LiLuS₂ (space group R-3m, #166), -4.5% biaxial (0001) strain at constant perpendicular cell length
functional: LDA
m_h* (harmonic average over directions): 0.478 m0
strain-induced change in total energy: 46.23 meV atom⁻¹
average in-plane stress (tensile positive): -9.490 GPa

Fe4MnGa5 (space group P4/mmm)
functional: rev-vdW-DF2
magnetization M: 0.42 μB/atom

InBN2 (space group R3m)
functional: SCAN
m_h* (harmonic average over directions): 0.354 m0

2H-TaSe2 (space group P63/mmc), -1.2% uniaxial strain along [1-100]
functional: r2SCAN
electronic density of states near the Fermi level (within about 0.2 eV): 0.774 states/eV per atom

Co₂NiAl₅ (space group R-3m, #166), at 1.5 gigapascals
functional: MEAM (force field)
cell volume per atom: 14.0 Å^3/atom

Ag₃TeO₃F₃ (space group R3, #146)
functional: r²SCAN+rVV10
remark: doubtful
m_h* (harmonic average over directions): 1.404 m0

AgNCO (space group Cm)
functional: r²SCAN+D3(BJ)
cell volume per atom: 13.8 Å^3/atom

MnIn₂SnO₆ (space group R3, #146)
functional: TPSS
electronic density of states near the Fermi level (within about 0.2 eV): 0.232 states/eV per atom
electron spin polarization in an energy window around E_F: 96.60 %
maximum local spin moment: 4.419 Bohr magnetons

La₄Ni₃PtO₁₀ (space group P-1, #2), (001)-plane biaxial strain: -1%
functional: SevenNet-l3i5 (machine-learned potential)
strain-induced change in total energy: 1.348 meV atom⁻¹
average in-plane stress (tensile positive): -1.532 GPa

C₁₀H₁₀Cl₄N₂Pt (space group C2/m, #12), at 1.5 gigapascals
functional: rVV10
remark: without LO-TO splitting
ω_max(Γ): 3164 cm^-1

Hf₂Fe₂Ir₂AlGa (space group P-4m2, #115)
functional: LAK
remark: doubtful: it includes the strain energy of another functional's geometry
enthalpy of formation: -0.59 eV per atom

Hf₄Ru₃Co (space group Pmmm, #47)
functional: LDA
electronic density of states near the Fermi level (within about 0.2 eV): 0.600 states/eV per atom
maximum local spin moment: 0.000 Bohr magnetons